| formula | space group | system | theory | remark | result | observed |
|---|---|---|---|---|---|---|
| B2 TiPt | Pm-3m | at 3 GPa | PW91+SOC | - | calculated band gap 0.00 eV | - |
| tetragonal Sr₂TiSnO₆ | P4/mmm | - | DFT (LDA) | - | crystal density 5.915 g/cm^3; average nearest-neighbor distance 2.111 Å; unit cell dimension a 5.573 Å; lattice constant c 3.958 Å; average distance from the Sr site to its 12 nearest neighbors 2.791 Å | - |
| monoclinic ordered Ga₀.₅ScAl₀.₅BN₃ | Cm | +1% [100] uniaxial strain | DFT-PBE | - | distance from Sc to its farthest first-shell neighbor 2.590 Å; average Poisson strain -0.244 % | - |
| tetragonal HfVO₄ | I4₁md | - | SevenNet-l3i5 (machine-learned potential) | - | Hill shear modulus 80.22 GPa; VRH Young's modulus 209.9 GPa; C11 396.5 GPa; C12 34.32 GPa; C13 125.6 GPa; C33 278.7 GPa | - |
| hexagonal AgAu₄Sn | P-6m2 | - | revTPSS | - | mean density of states in a window of roughly ±0.2 eV centred on E_F 0.230 states/eV per atom | - |
| trigonal AlGa₂P₃ | P3m1 | - | DFT-PBEsol | - | C33 171.4 GPa; C44 44.40 GPa; ν_H 0.253; Vickers hardness (empirical model) 7.604 GPa; longitudinal sound velocity v_l (polycrystalline) 6.555 km/s; shear sound speed (polycrystalline) 3.767 km/s | - |
| monoclinic ordered Ba₀.₅Sr₀.₅Sb₂O₆ | P2/m | +2.25% [100] uniaxial strain | vdW-DF2 | doubtful | orientationally averaged effective hole mass (harmonic average) 3.008 m₀ | - |
| PbHgSe₂ | - | two-dimensional structure | DFT-r2SCAN | - | unit cell dimension a 4.311 Å; average nearest-neighbor distance 2.709 Å; vertical height h between the lowest and highest atoms 5.171 Å; min. Hg–1NN distance 2.574 Å; distance from Hg to its farthest first-shell neighbor 2.574 Å | - |
| trigonal SnZn₃O₄ | P3m1 | - | DFT-PBE | doubtful: it includes the strain energy of another functional's geometry | E_form -1.38 eV atom⁻¹ | - |
| TiSnSe₄ | - | two-dimensional structure | DFT-PBEsol | - | WF 5.75 eV | - |
| tetragonal CuFeTaO₄ | P4₃22 | - | PBE+U | - | magnetization M 0.57 μB per atom | - |
| rock-salt HgTe | Fm-3m | started as P3121 | DFT-PBEsol | doubtful: the cell's symmetry or starting geometry may have kept it from a lower structure | E_form -0.06 eV atom⁻¹ | HgTe (F-43m): formation enthalpy = -33.9 kJ/mol (298 K) |
| moly disulfide (MoS₂) | - | two-dimensional structure, in-plane ε_xx = ε_yy = -1.6% | DFT-PBEsol | without LO-TO splitting | highest Γ-point phonon frequency 479 cm-1 | - |
| monoclinic ordered Ga₀.₇₅Al₀.₂₅N | Pm | biaxial ε_∥ = -1%, (001) plane | GFN1-xTB (tight binding) | - | strain energy E_s 1.602 meV per atom; mean in-plane normal stress in the tension-positive convention -2.040 GPa | - |
| orthorhombic CuGaAsBr | I2₁2₁2₁ | - | DFT-PBE | - | E_form -0.23 eV atom⁻¹ | - |
| monoclinic Mg₂ScGa₃O₈ | Cm | - | DFT-PBE | - | calculated band gap 2.51 eV | - |
| orthorhombic TiCrB₃ | Cmcm | using the TiMoB₃ cell parameters | optB88-vdW | - | mean density of states in a window of roughly ±0.2 eV centred on E_F 0.439 states/eV per atom; electron spin polarization in an energy window around E_F 39.16 %; maximum local spin moment 1.302 μ_B | - |
| tetragonal LiLaZn₄Ge₄ | P4mm | -1.5% [110] uniaxial strain | PET-OMAD-S (machine-learned potential) | - | V/N 18.6 Å³ per atom | - |
| MgZnSe2 | Cm | +0.8% biaxial strain in the (100) plane | PET-MAD-S 1.6 (machine-learned potential) | - | strain energy E_s 0.920 meV per atom; mean in-plane normal stress in the tension-positive convention 0.731 GPa | - |
| trigonal Ga₂AlAs₃ | P3m1 | biaxial ε_∥ = +3%, (0001) plane | GFN1-xTB (tight binding) | without LO-TO splitting | highest Γ-point phonon frequency 320 cm-1 | - |
| rhombohedral ordered AlP₀.₅As₀.₅ | R3m | external pressure of 0.5 GPa | DFT-PBE | - | static dielectric constant κ 10.9 | - |
| W4TiCN4 | P3m1 | - | DFT-r2SCAN | - | mean density of states in a window of roughly ±0.2 eV centred on E_F 0.504 states/eV per atom | - |
| tetragonal PbTiO3 | P4mm | - | DFT-PBEsol | - | calculated band gap 1.63 eV | - |
| cubic LuFe₄P₁₂ | Im-3 | - | PET-OMat-S (machine-learned potential) | - | bulk elastic modulus 152 GPa | - |
| cubic cesium trichlorogermanate | Pm-3m | - | CHGNet 0.3.0 (machine-learned potential) | - | V/N 30.7 Å³ per atom | - |
| orthorhombic ordered Na₁.₅Li₀.₅ZnS₂ | Imm2 | external pressure of 5 GPa | DFT-PBEsol | - | V/N 17.3 Å³ per atom | - |
| body-centered cubic elemental tin | - | external pressure of 0.5 GPa | PET-MAD-S 1.6 (machine-learned potential) | - | enthalpy difference with respect to the Pm-3m structure 89.15 meV per atom | - |
| monoclinic Pt₃PdGeSi₃ | Pm | +1% [100] uniaxial strain | DFT (LDA) | - | mean density of states in a window of roughly ±0.2 eV centred on E_F 0.236 states/eV per atom; strain energy E_s 0.644 meV per atom; longitudinal stress in uniaxial tension (+) or compression (−) 1.580 GPa | - |
| NiAs-type chromium monoantimonide | - | ferromagnetic | DFT (LDA) | - | magnetization M 1.22 μB per atom | - |
| orthorhombic ordered Sn₀.₅Si₀.₅O₂ | Cmmm | [100], [001] shear strain component = +5.4% | DFT-PBE | - | lowest zone-center optical phonon frequency (negative if imaginary) 138.2 cm-1 | - |
| Sc2CuSiN4 | P-6m2 | - | SevenNet-l3i5 (machine-learned potential) | - | C44 47.18 GPa | - |
| wurtzite cadmium(II) selenide | P6₃mc | - | DFT-HSE06 | - | calculated band gap 1.63 eV | band gap = 1.74 eV (hexagonal) |